Calculated properties

With DFT-PBEsol, we obtain for the band of the Si-O stretch of OH bonded to Hf and Si (one mode per cell) at the reacting site after the step O-H* + HfCl4 → O-HfCl3* + HCl on α-quartz SiO₂(0001), geminal silanol density 9.7 nm⁻² (in-plane cell area of 1.4 nm²) (remark: the product may have lower forms) a bond length averaged over the stretching bonds of 1.682 angstrom.